DFT (PBEsol) gives Mn3Co3GaGe in P4mm (+2% uniaxial strain along [001]) a mean transverse strain of -0.853 %.

hybrid DFT (HSE06) gives cubic LaVO₃ in Pm-3m (on the lattice of NdVO3) a calculated band gap of 0.00 eV. In the lab, unstrained LaVO3 (perovskite, Pnma) shows an optical gap of 1.0 eV (approximate value).

DFT (PBE) gives hexagonal LiBaBi in P-6m2 an energy of formation of -0.81 eV per atom.

DFT (PBEsol) gives hexagonal AlCu in P-6m2 (-2% uniaxial strain along [1-100]) a lattice constant a of 2.726 Å, a lattice constant c of 4.053 Å, a density of 5.674 g/cm³, a mean distance to the nearest neighbour of 2.566 Å, a shortest distance from Al to its first shell of neighbours of 2.566 Å and a longest distance from Al to its first shell of neighbours of 2.792 Å. In experiments on unstrained AlCu (η, C2/m), the density is 5.31 g/cm³.

DFT (PBEsol) predicts that tetragonal Mg₂BiVN₄ in I-4m2 has a net moment of 0.12 μB per atom.

DFT (PBEsol) gives LiCaGaAs2 in P3m1 (-3.6% biaxial strain in the (0001) plane, other dimensions held) an energy relative to the unstrained cell of 25.01 meV/atom and a mean in-plane stress, positive in tension of -5.621 GPa.

PBE+D3(BJ) predicts that monoclinic LiCaHGeO₄ in P2₁ has a mean electron mass of 0.47 electron masses.

DFT (PBEsol) predicts that YSc2In3N6 in Cm has an energy of formation of -0.92 eV per atom.